Simulation summary

Within HSE06 on r2SCAN geometries, an O atom (bonded to 1 In and 2 Ga; 3.92 Å from the defect) at an O vacancy holding one H (charge -1; as H on metal; the missing O was bonded to 1 In and 3 Ga; nearest metals In at 1.5 Å, Ga at 1.7 Å, Ga at 2.1 Å, Ga at 2.7 Å and Ga at 3.0 Å) in non-crystalline In-Ga oxide of metal composition In:Ga = 1:1 (remark: such values missed their lab check; a learned potential made the glass; metals trap two of the electrons, and in HSE06 such forms are almost never as stable as charge +1; includes a lasting rearrangement of the glass; the sign means little, as η is near 1) is found to have a ¹⁷O quadrupolar coupling constant C_Q of 4.43 MHz.
An O atom (bonded to 2 In and 1 Zn at 1.94 to 2.10 Å) in non-crystalline In-Zn oxide of metal composition In:Zn = 2:1 (defect-free, melt-quenched sample 3) was studied in DFT (r2SCAN) (remark: such values missed their lab check; a learned potential made the glass), where its ¹⁷O quadrupolar coupling constant C_Q equals 5.10 MHz and its EFG asymmetry parameter η equals 0.42.
An O atom (bonded to 2 In and 1 Zn at 1.86 to 2.17 Å) in non-crystalline In-Zn oxide of metal composition In:Zn = 1:5 (defect-free, melt-quenched sample 6) was studied in HSE06 on r2SCAN geometries (remark: such values missed their lab check; a learned potential made the glass), where its ¹⁷O quadrupolar coupling constant C_Q equals 5.02 MHz.
An O atom (bonded to 1 In and 3 Zn at 1.93 to 2.25 Å) in amorphous In-Zn oxide (In:Zn = 1:3) (defect-free, quenched sample 7) was studied in DFT (r2SCAN) (remark: such values missed their lab check; a learned potential made the glass), where its ¹⁷O quadrupolar coupling constant C_Q equals -0.67 MHz and its EFG asymmetry parameter η equals 0.85.
Within DFT (r2SCAN), an O atom (bonded to 2 In and 1 Ga; 3.85 Å from the defect) at an O vacancy holding two H (charge 0; as two H on metals; the missing O was bonded to 1 In and 2 Ga; nearest metals Ga at 2.0 Å, Ga at 2.2 Å, In at 2.3 Å, Ga at 2.8 Å and Ga at 3.5 Å) in non-crystalline In-Ga oxide of metal composition In:Ga = 1:2 (remark: such values missed their lab check; a learned potential made the glass) is found to have a ¹⁷O quadrupolar coupling constant C_Q of 5.66 MHz and an EFG asymmetry parameter η of 0.30.
An O atom (bonded to 3 Ga at 1.86 to 1.88 Å) (the highest in coupling of 3 such) in non-crystalline In-Ga oxide of metal composition In:Ga = 1:5 (defect-free, melt-quenched sample 4) was studied in HSE06 on r2SCAN geometries (remark: such values missed their lab check; a learned potential made the glass), where its ¹⁷O quadrupolar coupling constant C_Q equals 6.84 MHz.
Within DFT (r2SCAN), an O atom (bonded to 1 Ga and 2 Zn at 1.81 to 2.02 Å) in non-crystalline Ga-Zn oxide of metal composition Ga:Zn = 2:1 (defect-free, melt-quenched sample 4) (remark: such values missed their lab check; a learned potential made the glass) is found to have a ¹⁷O quadrupolar coupling constant C_Q of 5.28 MHz and an EFG asymmetry parameter η of 0.38.
An O atom (bonded to 3 In; 3.04 Å from the defect) at interstitial H (charge -1; as H on metal; nearest metals In at 1.8 Å, Zn at 2.7 Å, In at 2.9 Å, In at 3.3 Å and Ga at 3.3 Å) in amorphous In-Ga-Zn oxide (In:Ga:Zn = 10:1:1) was studied in LAK on r2SCAN geometries (remark: such values missed their lab check; a learned potential made the glass; the structure isn't a minimum in HSE06; usually not the lowest form at this charge), where its ¹⁷O quadrupolar coupling constant C_Q equals 4.47 MHz.
Within HSE06 on r2SCAN geometries, an O atom (bonded to 3 Ga; 3.31 Å from the defect) at an O vacancy holding one H (charge +1; as H on metal; the missing O was bonded to 3 Ga; nearest metals Ga at 1.9 Å, Ga at 2.0 Å, Ga at 2.4 Å, Ga at 2.8 Å and Ga at 3.6 Å) in Ga2O3 in the amorphous state (remark: such values missed their lab check; a learned potential made the glass) is found to have a ¹⁷O quadrupolar coupling constant C_Q of 6.69 MHz.
Within DFT (r2SCAN), an O atom (bonded to 3 Ga; 3.85 Å from the defect) at interstitial H (charge -1; as a hydroxyl; nearest metals Zn at 2.5 Å, Ga at 2.5 Å, Ga at 2.6 Å, Ga at 2.6 Å and Ga at 2.8 Å) in non-crystalline Ga-Zn oxide of metal composition Ga:Zn = 5:1 (remark: such values missed their lab check; a learned potential made the glass; metals trap two of the electrons) is found to have a ¹⁷O quadrupolar coupling constant C_Q of 5.72 MHz and an EFG asymmetry parameter η of 0.54.
Within LAK on r2SCAN geometries, an O atom (bonded to 2 In and 1 Ga; 2.67 Å from the defect) at an O vacancy (charge 0; the missing O was bonded to 2 In and 2 Ga; nearest metals Ga at 1.6 Å, Ga at 1.7 Å, In at 2.6 Å, In at 2.8 Å and Ga at 3.4 Å) in non-crystalline In-Ga oxide of metal composition In:Ga = 2:1 (remark: such values missed their lab check; a learned potential made the glass; includes a lasting rearrangement of the glass) is found to have a ¹⁷O quadrupolar coupling constant C_Q of 4.68 MHz.
Within HSE06 on r2SCAN geometries, an O atom (bonded to 2 Ga; 2.65 Å from the defect) at interstitial H (charge -1; as H on metal; nearest metals Ga at 1.6 Å, In at 2.0 Å, Zn at 3.0 Å, Ga at 3.1 Å and In at 3.5 Å) in amorphous In-Ga-Zn-O (In:Ga:Zn = 2:3:1) (remark: such values missed their lab check; a learned potential made the glass; usually not the lowest form at this charge; includes a lasting rearrangement of the glass; the sign means little, as η is near 1) is found to have a ¹⁷O quadrupolar coupling constant C_Q of -4.89 MHz.
An O atom (bonded to 4 Zn; 3.44 Å from the defect) at an O vacancy holding one H (charge -1; as H on metal; the missing O was bonded to 3 Zn; nearest metals Zn at 1.7 Å, Zn at 1.7 Å, Zn at 2.8 Å, Zn at 3.1 Å and In at 3.1 Å) in non-crystalline In-Zn oxide of metal composition In:Zn = 1:2 was studied in HSE06 on r2SCAN geometries (remark: such values missed their lab check; a learned potential made the glass; it may ionize in a larger cell; metals trap two of the electrons, and in HSE06 such forms are almost never as stable as charge +1; includes a lasting rearrangement of the glass), where its ¹⁷O quadrupolar coupling constant C_Q equals 2.08 MHz.
An O atom (bonded to 2 In and 2 Zn at 1.96 to 2.26 Å) in amorphous In-Ga-Zn oxide (In:Ga:Zn = 1:4:1) (defect-free, quenched sample 8) was studied in DFT (r2SCAN) (remark: such values missed their lab check; a learned potential made the glass; the sign means little, as η is near 1), where its ¹⁷O quadrupolar coupling constant C_Q equals 1.93 MHz and its EFG asymmetry parameter η equals 0.93.
Within HSE06 on r2SCAN geometries, an O atom (bonded to 3 Ga and 1 Zn at 1.89 to 2.15 Å) in amorphous Ga-Zn oxide (Ga:Zn = 1:1) (defect-free, quenched sample 8) (remark: such values missed their lab check; a learned potential made the glass) is found to have a ¹⁷O quadrupolar coupling constant C_Q of -3.12 MHz.
Within DFT (r2SCAN), an O atom (bonded to 1 In and 2 Ga; 2.91 Å from the defect) at interstitial H (charge -1; as H on metal; nearest metals Zn at 1.8 Å, In at 2.0 Å, Zn at 2.0 Å, Ga at 3.1 Å and Zn at 3.6 Å) in amorphous In-Ga-Zn-O (In:Ga:Zn = 1:3:2) (remark: such values missed their lab check; a learned potential made the glass; usually not the lowest form at this charge; includes a lasting rearrangement of the glass) is found to have a ¹⁷O quadrupolar coupling constant C_Q of 5.30 MHz and an EFG asymmetry parameter η of 0.45.
Within DFT (r2SCAN), an O atom (bonded to 1 Ga and 3 Zn at 1.87 to 2.12 Å) in amorphous Ga-Zn oxide (Ga:Zn = 1:5) (defect-free, quenched sample 5) (remark: such values missed their lab check; a learned potential made the glass) is found to have a ¹⁷O quadrupolar coupling constant C_Q of -3.02 MHz and an EFG asymmetry parameter η of 0.66.
Within DFT (r2SCAN), an O atom (bonded to 2 In and 2 Ga; 2.55 Å from the defect) at interstitial H (charge -1; as a hydroxyl; nearest metals Zn at 2.4 Å, Zn at 2.6 Å, Ga at 2.7 Å, In at 2.7 Å and In at 3.0 Å) in amorphous In-Ga-Zn-O (In:Ga:Zn = 3:2:1) (remark: such values missed their lab check; a learned potential made the glass; metals trap two of the electrons, and in HSE06 such forms are almost never as stable as charge +1; includes a lasting rearrangement of the glass) is found to have a ¹⁷O quadrupolar coupling constant C_Q of 3.55 MHz and an EFG asymmetry parameter η of 0.20.
An O atom (bonded to 1 Ga and 3 Zn at 1.84 to 2.30 Å) in non-crystalline Ga-Zn oxide of metal composition Ga:Zn = 1:2 (defect-free, melt-quenched sample 3) was studied in HSE06 on r2SCAN geometries (remark: such values missed their lab check; a learned potential made the glass), where its ¹⁷O quadrupolar coupling constant C_Q equals 3.34 MHz.
Within DFT (r2SCAN), an O atom (neighbours Ga at 1.87 Å (which has 4 O), Ga at 1.92 Å (4 O), Zn at 2.00 Å (4 O); 1.8 Å from the defect) at an O vacancy (charge +2; the missing O was bonded to 1 In, 1 Ga and 2 Zn; nearest metals Zn at 2.2 Å, Ga at 2.3 Å, Zn at 2.4 Å, In at 2.6 Å and Zn at 3.4 Å) in amorphous In-Ga-Zn-O (In:Ga:Zn = 2:1:3) (remark: such values missed their lab check; a learned potential made the glass; the sign means little, as η is near 1) is found to have a ¹⁷O quadrupolar coupling constant C_Q of 2.93 MHz and an EFG asymmetry parameter η of 0.90.
Within DFT (r2SCAN), an O atom (bonded to 1 Ga and 3 Zn; 3.65 Å from the defect) at interstitial H (charge +1; as a hydroxyl; nearest metals Zn at 2.2 Å, Zn at 2.4 Å, Ga at 2.4 Å, In at 2.7 Å and Zn at 2.8 Å) in amorphous In-Ga-Zn-O (In:Ga:Zn = 1:3:6) (remark: such values missed their lab check; a learned potential made the glass) is found to have a ¹⁷O quadrupolar coupling constant C_Q of 2.49 MHz and an EFG asymmetry parameter η of 0.39.
Within HSE06 on r2SCAN geometries, an O atom (bonded to 3 In at 2.12 to 2.16 Å) in non-crystalline In-Zn oxide of metal composition In:Zn = 5:1 (defect-free, melt-quenched sample 3) (remark: such values missed their lab check; a learned potential made the glass) is found to have a ¹⁷O quadrupolar coupling constant C_Q of 2.72 MHz.
Within DFT (r2SCAN), an O atom (bonded to 3 In and 1 Ga; 3.07 Å from the defect) at an O vacancy holding one H (charge +1; as H on metal; the missing O was bonded to 3 In; nearest metals In at 1.9 Å, In at 2.1 Å, In at 2.3 Å, In at 3.1 Å and Ga at 3.3 Å) in amorphous In-Ga-Zn oxide (In:Ga:Zn = 2:1:1) (remark: such values missed their lab check; a learned potential made the glass) is found to have a ¹⁷O quadrupolar coupling constant C_Q of 1.61 MHz and an EFG asymmetry parameter η of 0.75.
Within LAK on r2SCAN geometries, an O atom (bonded to 1 In, 1 Ga and 1 Zn; 2.90 Å from the defect) at an O vacancy holding one H (charge +1; as H on metal; the missing O was bonded to 4 In; nearest metals In at 2.1 Å, In at 2.2 Å, In at 2.6 Å, In at 2.6 Å and In at 3.7 Å) in amorphous In-Ga-Zn-O (In:Ga:Zn = 3:1:1) (remark: such values missed their lab check; a learned potential made the glass) is found to have a ¹⁷O quadrupolar coupling constant C_Q of 4.18 MHz.
An O atom (bonded to 2 In and 2 Ga at 1.88 to 2.35 Å) in a-InGaZnO4 obtained at a quenching rate of 3 K ps⁻¹ (defect-free, melt-quenched sample 6) was studied in DFT (r2SCAN) (remark: such values missed their lab check; a learned potential made the glass), where its ¹⁷O quadrupolar coupling constant C_Q equals 2.58 MHz and its EFG asymmetry parameter η equals 0.48.
An O atom (bonded to 2 In and 1 Zn at 1.89 to 2.10 Å) in amorphous In-Ga-Zn oxide (In:Ga:Zn = 5:1:3) (defect-free, quenched sample 5) was studied in DFT (r2SCAN) (remark: such values missed their lab check; a learned potential made the glass; the sign means little, as η is near 1), where its ¹⁷O quadrupolar coupling constant C_Q equals 3.21 MHz and its EFG asymmetry parameter η equals 0.98.